Computed values

Formula; Case; Functional; Remark; ¹⁷O NMR quadrupolar coupling parameter C_Q [MHz]
underdense amorphous InGaZnO4 of density 5.24 g/cm³; "O atom (bonded to 1 Ga and 2 Zn; 2.99 Å from the defect) at an O vacancy holding one H (charge +1; as H on metal; the missing O was bonded to 2 Ga and 1 Zn; nearest metals Ga at 1.7 Å, Ga at 1.8 Å, Zn at 3.4 Å, Ga at 3.9 Å and In at 3.9 Å)"; HSE06 on r²SCAN geometries; "such values missed their lab check; a learned potential made the glass"; 4.76